{"compound": "(110) monoclinic YHOSe surface", "space_group": "P21/m, monoclinic", "system": "12.5 Å thin film", "method": "HSE06 hybrid DFT", "calculated band gap [eV]": 2.64}
{"compound": "Pt3Ag2", "system": "(0001)-cut slab, around 12 angstroms thick, outermost platinum swapped out for ruthenium", "method": "HSE12s", "calculated band gap [eV]": 0.00}
{"compound": "monoclinic Pb3STe2", "space_group": "C2/m, monoclinic", "method": "GW (G0W0@r2SCAN)", "calculated band gap [eV]": 0.88}
{"compound": "cubic Ga3BN4", "space_group": "P-43m, cubic", "method": "DD-r2SCANH", "calculated band gap [eV]": 4.27}
{"compound": "Ca4InSb", "space_group": "P4/mmm", "system": "(101) surface, 17.2 Å film", "method": "HSE06 hybrid DFT", "calculated band gap [eV]": 0.22}
{"compound": "tetragonal Cu2MoSe4", "space_group": "P-42m, tetragonal", "system": "free-standing 2D crystal, layer number N = 1", "method": "HSEsol", "calculated band gap [eV]": 1.65}
{"compound": "Fe2CuAl3", "system": "(110)-cut slab, around 8 angstroms thick, outermost copper swapped out for gold", "method": "HSE06 hybrid DFT", "calculated band gap [eV]": 0.00}
{"compound": "cubic TiRuIrAl", "space_group": "F-43m, cubic", "method": "r2SCAN+SOC", "calculated band gap [eV]": 0.30}
{"compound": "monoclinic K4InBr2Cl3", "space_group": "C2/m, monoclinic", "method": "HSE12s", "calculated band gap [eV]": 3.97}
{"compound": "(100) monoclinic Ti2Mo3 surface", "space_group": "C2/m, monoclinic", "system": "19.0 Å thin film", "method": "DFT (PBEsol)", "calculated band gap [eV]": 0.00}
{"compound": "orthorhombic WMoGe2Si2", "space_group": "Amm2, orthorhombic", "method": "HSE06 hybrid DFT", "calculated band gap [eV]": 0.00}
{"compound": "(001) orthorhombic dibarium silicide surface", "space_group": "Pnma, orthorhombic", "system": "10.0 Å thin film", "method": "HSE12s", "calculated band gap [eV]": 0.25}